Calculated properties

Calculations on H2O adsorbed on a full inhibitor layer of 2,2,6,6-tetramethyl-3,5-heptanedione (enol) (bound by Hthd + OH* → C11H19O2* + H2O; 1.4 per nm²) on amorphous SiO2 with 4.1 OH/nm² (slab cell with a surface area of 1.45 nm²) with transition-state theory on optB88-vdW//r2SCAN+rVV10 (remark: r2SCAN+rVV10 missed its lab check on layers' densities and losses; one patch of a glass that a learned potential made; the reference surface relaxed to a lower form; the slab has a lower form) yield a Arrhenius activation energy of molecular desorption (250 °C) of 0.35 eV, a log10 of the rate constant of molecular desorption in s⁻¹ (150 °C) of 11.2, a log10 of the rate constant of molecular desorption in s⁻¹ (250 °C) of 12.0, a log10 of the rate constant of molecular desorption in s⁻¹ (350 °C) of 12.5 and a log10 of the rate constant of molecular desorption in s⁻¹ (450 °C) of 12.9.
With PBEsol on HSE06 geometries, we obtain for a lithium–silicon defect pair (LiZn–SiGa) in indium gallium zinc oxide (InGaZnO4) (P2/m) (Ga and Zn ordered in rows, charge +1, spin 1/2, about C1 symmetry, nucleus: Zn with 4 O at 1.97 to 2.03 Å, 2.03 Å from the atom with the most spin) (remark: the isotropic part lacks core polarization) an isotropic ⁶⁷Zn hyperfine coupling a of -13.9 MHz and an axial ⁶⁷Zn hyperfine coupling b (A∥ = a + 2b) of -1.66 MHz.